DFT results

Q: What does r2SCAN meta-GGA give for scandium diffusion by exchange with a vacancy in Ta2C [#164] (on Ta's site, paired with a vacancy of Ta)?
A: The local magnetic moment on Sc in the transition state is 0 Bohr magnetons, the saddle-point relaxation volume is -0.6 Å3, the minimum Sc-C distance at the transition state is 2.22 angstrom and the minimum Sc-Ta distance at the transition state is 2.79 angstrom.